Simulation summary

Task: estimate the HSE06 ΔSCF on r2SCAN+rVV10 geometries result for a C atom (bonded to H and C, and to Si of the surface; one of 2 alike) of intact adsorbed C2H2 on pristine p(2×2)-reconstructed Si(100) with buckled dimers (surface concentration Γ = 0.85 nm⁻²) (remark: less sure, as electrons probably drifted into a level that the hole pulls down).
Answer: binding energy Eb of the carbon 1s level with respect to the vacuum level of the surface without adsorbates (calibrated to one measured line) 288.83 eV

Task: estimate the HSE06 ΔSCF on r2SCAN+rVV10 geometries result for a C atom (bonded to 3 H and C; one of 8 alike) of intact adsorbed Ti(OiPr)4 on hydroxylated α-Al2O3(0001), with 15.3 bridging OH per nm² (coverage 0.73 per nm²) (remark: its lab check passed, but had no case like this).
Answer: binding energy Eb of the carbon 1s level with respect to the vacuum level of the surface without adsorbates (calibrated to one measured line) 289.43 eV

Q: What does r2SCAN ΔSCF on r2SCAN+rVV10 geometries give for a C atom (bonded to 2 H and 2 C; one of 2 alike) of intact adsorbed butanal on p(2×1)-O/Mo(110) (0.5 ML, threefold hollow) (surface concentration Γ = 0.89 nm⁻²) (remark: its lab check passed, but had no case like this)?
A: The C 1s XPS peak position on a Fermi-referenced binding-energy scale calibrated with one measured line is 284.35 eV.

Q: What does r2SCAN ΔSCF on r2SCAN+rVV10 geometries give for a C atom (in a molecule with no bond to the surface; bonded to 3 H and Si; one of 6 alike) of intact adsorbed SiMe3(NHSiMe3) on OH-terminated amorphous SiO₂ (4.1 OH nm⁻²) (surface concentration Γ = 0.69 nm⁻²) (remark: its lab check passed, but had no case like this; one small patch, and a learned potential made the glass; the surface is metastable, as it has a lower form)?
A: The binding energy Eb of the carbon 1s level with respect to the vacuum level of the surface without adsorbates (calibrated to one measured line) is 289.36 eV.

Q: What does PBEsol ΔSCF on r2SCAN+rVV10 geometries give for a C atom (in C6H18N3Zr; bonded to 3 H and N; one of 6 alike) of the adsorbed product of the step O-H* + Zr(NMe2)4 → O-Zr(NMe2)3* + HNMe2 on hydroxylated wurtzite ZnO(0001) (5.6 bridging OH/nm²) (surface concentration Γ = 0.92 nm⁻²) (remark: its lab check passed, but had no case like this; the slab has an unscreened polarization field; the slab's own field lowers the top's lines by roughly 0.2 eV against the substrate's; the product may have lower forms)?
A: The binding energy Eb of the carbon 1s level with respect to the vacuum level of the surface without adsorbates (calibrated to one measured line) is 288.61 eV.

Q: What does r2SCAN ΔSCF on r2SCAN+rVV10 geometries give for a C atom (bonded to 3 C) of intact adsorbed Pt(MeCp)Me3 on Ru(0001), with a quarter layer of O in hcp hollows (2×2) (coverage 0.99 per nm²) (remark: its lab check passed, but had no case like this; partly dissociated, with a bond stretched by over 18%)?
A: The C 1s XPS peak position on a Fermi-referenced binding-energy scale calibrated with one measured line is 283.69 eV.

Q: What does HSE06 ΔSCF on r2SCAN+rVV10 geometries give for a C atom (in C6H16NSi; bonded to H, N and 2 C; one of 2 alike) of reacted SiH3(NiPr2) (split into C6H16NSi (on O) and H (on Hf)) on clean (-111) face of HfO₂ in the monoclinic phase (surface concentration Γ = 0.76 nm⁻²) (remark: its lab check passed, but had no case like this; other products may be lower)?
A: The binding energy Eb of the carbon 1s level with respect to the vacuum level of the surface without adsorbates (calibrated to one measured line) is 291.20 eV.

Q: What does r2SCAN ΔSCF on r2SCAN+rVV10 geometries give for a C atom (in C7H9Ru; bonded to 3 H and C) of the adsorbed product of the step N-H* + Ru(EtCp)2 → N-Ru(EtCp)* + EtCpH on β-Si3N4(0001) with 6.0 NH2 and 6.0 NH per nm² (coverage 0.67 per nm²) (remark: its lab check passed, but had no case like this; the product may have lower forms)?
A: The binding energy Eb of the carbon 1s level with respect to the vacuum level of the surface without adsorbates (calibrated to one measured line) is 289.04 eV.

Q: What does RPBE ΔSCF on r2SCAN+rVV10 geometries give for a C atom (bonded to 3 H and Si; one of 4 alike) of intact adsorbed SiMe3(NHSiMe3) on bare (001) surface of C54-TiSi₂ (surface concentration Γ = 0.64 nm⁻²) (remark: its lab check passed, but had no case like this; the thin slab distorts; the surface is metastable, as it has a lower form; a bond of the surface opens; the hole is probably overscreened in this small cell)?
A: The C 1s XPS peak position on a Fermi-referenced binding-energy scale calibrated with one measured line is 284.98 eV.

Q: What does RPBE ΔSCF on r2SCAN+rVV10 geometries give for a C atom (in CH3; bonded to 3 H, and to 3 W of the surface) of the adsorbed product of the step AlMe3 → AlMe2* + Me* on clean (110) surface of tungsten (surface concentration Γ = 0.88 nm⁻²) (remark: its lab check passed, but had no case like this; the product may have lower forms)?
A: The C 1s XPS peak position on a Fermi-referenced binding-energy scale calibrated with one measured line is 284.58 eV.

Q: What does PBEsol ΔSCF on r2SCAN+rVV10 geometries give for a C atom (in CH3; bonded to 3 H, and to Ga of the surface) of reacted AlMe3 (split into C2H6Al (on O) and CH3 (on Ga)) on OH-terminated amorphous InGaZnO₄ (6.9 OH nm⁻²) (surface concentration Γ = 0.86 nm⁻²) (remark: its lab check passed, but had no case like this; one small patch, and a learned potential made the glass; the surface is metastable, as it has a lower form; other products may be lower)?
A: The binding energy Eb of the carbon 1s level with respect to the vacuum level of the surface without adsorbates (calibrated to one measured line) is 288.51 eV.

Task: estimate the r2SCAN ΔSCF on r2SCAN+rVV10 geometries result for a C atom (bonded to 3 H and C) of intact adsorbed acetic acid on bare NiAl(110) (coverage 1.08 per nm²) (remark: its lab check passed, but had no case like this; at best metastable, as a reacted form is lower; the hole is probably overscreened in this small cell; a charge-transfer final state, so the main line may lie higher).
Answer: C 1s XPS peak position on a Fermi-referenced binding-energy scale calibrated with one measured line 286.43 eV